DFT results

clean monoclinic HfO2(001) surface, surface Hf atom (bonded to 6 O; 0.9 Å below the adsorbate-free surface's top heavy atom) beside reacted SiF4 (split into F3Si (on Hf and O) and F (on Hf)), at a coverage of 0.95/nm²; PBEsol ΔSCF on r2SCAN+rVV10 geometries (remark: its lab check passed, but had no case like this; the surface is metastable, as it has a lower form; other products may be lower; less sure for a transition metal in a compound); core-level Hf 4f7/2 binding-energy shift (relative to the substrate's own line): 0.03 eV